DFT results

Compound; Space group; Case; Theory; Remark; Result
TaW2VP4; No. 5; -; r2SCAN; -; mean distance between the vanadium site and the 6 closest atoms 2.433 Å
V2MoAu; P4/mmm; -; HSEsol; -; average volume per atom 14.3 Å3/atom
Zr2TaSiC4; No. 156; +3% biaxial strain in the (11-20) plane, other dimensions held; MACE-MPA-0 (machine-learned potential); -; lowest Γ-point phonon frequency excluding acoustic modes (imaginary reported as negative) 65.13 cm-1
LaCo2Sn2B; No. 123; -; PET-OMat-S (machine-learned potential); -; B0 103 GPa
Cd5ZnSeS3Te2; No. 8; -3% biaxial strain in the (010) plane, other dimensions held; PET-OMAD-S (machine-learned potential); -; "strain energy per atom 19.16 meV per atom; average in-plane stress (tensile positive) -3.971 GPa"
Zr3RhAl3Ge2; P-62m; -; PET-OMat-S (machine-learned potential); -; ΔHf -0.76 eV/atom
delafossite CuInO2; R-3m; -0.75% uniaxial strain along [11-20]; AM05; -; "strain energy per atom 0.383 meV per atom; tension-positive uniaxial stress -1.001 GPa"
Al2C; No. 194; -; PBEsol+D3(BJ); -; average DOS within approximately ±0.2 eV of the Fermi level 0.064 states/eV per atom
Ga3PSb2; No. 25; -; LDA; doubtful: it includes the strain energy of another functional's geometry; ΔHf -0.19 eV/atom
TaVMoIr; F-43m; -; PBEsol; -; "average DOS within approximately ±0.2 eV of the Fermi level 0.929 states/eV per atom; mean magnitude of the group velocity on the Fermi surface 3.027 10⁵ m/s; polycrystalline shear modulus in the Voigt-Reuss-Hill approximation 112.3 GPa; aggregate Young's modulus Y (VRH) 296.1 GPa; single-crystal elastic constant C11 431.9 GPa; single-crystal elastic constant C12 190.9 GPa"
Cu2CdSnTeS3; No. 8; -; PET-OMat-S (machine-learned potential); -; B0 56 GPa
Zn6HgSe3Te4; No. 160; on the lattice of Cd6HgSe3Te4; PBEsol; without LO-TO splitting; ω_max(Γ) 185 cm-1